Calculated properties

We ran G0W0@r2SCAN on Ba2SrTeO6 (space group C2/m) and found that its calculated G₀W₀ quasiparticle band gap is 6.18 eV.

We ran G0W0@r2SCAN on AgZnGaS₃ (space group Cm, no. 8) and found that its calculated G₀W₀ quasiparticle band gap is 2.15 eV.

We ran G0W0@r2SCAN on TlHo₂(AsO₄)₃ (space group Fddd, no. 70) (remark: 4f levels left out) and found that its calculated G₀W₀ quasiparticle band gap is 4.88 eV.

We ran G0W0@r2SCAN on MgInF₃ (space group Pm3̄m, no. 221) and found that its calculated G₀W₀ quasiparticle band gap is 5.17 eV.

When BiScSnO6 (space group P321) is calculated with G0W0@r2SCAN, the calculated G₀W₀ quasiparticle band gap is 3.00 eV.

When GeSi₁₁C₁₂ (space group Pmc2₁, no. 26) (against: water) is calculated with G0W0@r2SCAN, the calculated G₀W₀ quasiparticle band gap is 3.37 eV.

We ran G0W0@r2SCAN on lanthanum oxytelluride (space group I4/mmm, no. 139) and found that its calculated G₀W₀ quasiparticle band gap is 3.28 eV.

We ran G0W0@r2SCAN on BaSiTeO₆ (space group P312, no. 149) and found that its calculated G₀W₀ quasiparticle band gap is 6.42 eV.

When Nd₂NI₃ (space group C2/m, no. 12) is calculated with G0W0@r2SCAN (remark: 4f levels left out), the calculated G₀W₀ quasiparticle band gap is 2.45 eV.

We ran G0W0@r2SCAN on Sr₃BeO₄ (space group R3̄c, no. 167) and found that its calculated G₀W₀ quasiparticle band gap is 5.66 eV.

When Ga₂Al₄O₉ (space group P3̄c1, no. 165) is calculated with G0W0@r2SCAN, the calculated G₀W₀ quasiparticle band gap is 7.83 eV.

When Cs₆Li₅AlAs₂Te₂Se₂ (space group Ibam, no. 72) is calculated with G0W0@r2SCAN, the calculated G₀W₀ quasiparticle band gap is 2.96 eV.

When Ca₂Y₂HfSi₃O₁₃ (space group P2₁/m, no. 11) is calculated with G0W0@r2SCAN, the calculated G₀W₀ quasiparticle band gap is 7.93 eV.

We ran G0W0@r2SCAN on RaTe (space group Pm-3m) and found that its calculated G₀W₀ quasiparticle band gap is 2.34 eV.

When luzonite Ga₃AlAs₄ is calculated with G0W0@r2SCAN, the calculated G₀W₀ quasiparticle band gap is 1.90 eV. Measurements on Ga0.75Al0.25As (alloy, F-43m) find a band gap of 1.81 eV (film, 300 K, direct, reflectivity).

When HgF2·H2O (space group P21/c) is calculated with G0W0@r2SCAN, the calculated G₀W₀ quasiparticle band gap is 3.98 eV.